FrAsSe3 (P2_1, monoclinic) was studied in PET-MAD-S 1.6 (machine-learned potential), where its bulk modulus equals 15 GPa. Within DFT-HSE06, the (110) facet of MgNb2Ir3 (P4/mmm, tetragonal) (8.3 Å thick film) is found to have a work function of 4.53 eV. The (100) surface of HfZr2N (Cmc21) (8.0 Å film) was studied in DFT-PBEsol, where its work function equals 3.14 eV. BaAlGe (P6_3/mmc, hexagonal) was studied in vdW-DF3-opt2, where its density of states within about 0.4 eV of the Fermi level equals 0.518 states/eV per atom. Within r²SCAN+SOC, the (010) facet of Pt5AgZn6 (Cmmm, orthorhombic) (18.0 Å thick film) is found to have a work function of 4.79 eV. PdNiF6 (R-3, rhombohedral) was studied in HISS, where its computed band gap equals 4.56 eV. The (10-10) facet of Y2PtAs2 (P6_3mc, hexagonal) (14.7 Å thick film) was studied in DFT-r2SCAN, where its density of states within about 0.2 eV of the Fermi level equals 0.201 states/eV per atom. Within vdW-DF3-opt2, the (010) surface of Pd2Ni3GeSi3 (Amm2) (16.1 Å film) is found to have a work function of 4.99 eV. MgRh2Bi4 (R-3m, rhombohedral) was studied in DFT-PBEsol (remark: without LO-TO splitting), where its highest zone-center phonon equals 268 cm⁻¹. CaNi4Al8 (C2/m, monoclinic) was studied in vdW-DF3-opt2, where its density of states within about 0.4 eV of the Fermi level equals 0.341 states/eV per atom. The (11-20) facet of Ru2PtAg (R3m, rhombohedral) (4.1 Å thick film) was studied in DFT-HSE06, where its computed band gap equals 0.00 eV. ordered GaSe0.375S0.625 (Cm, monoclinic) was studied in r²SCAN+D3(BJ), where its density equals 4.386 g/cm³, its mean distance to the nearest neighbour equals 2.353 Å, its lattice constant a equals 32.05 Å, its lattice constant b equals 3.645 Å, its lattice constant c equals 6.305 Å and its β of the conventional cell equals 101.0 °.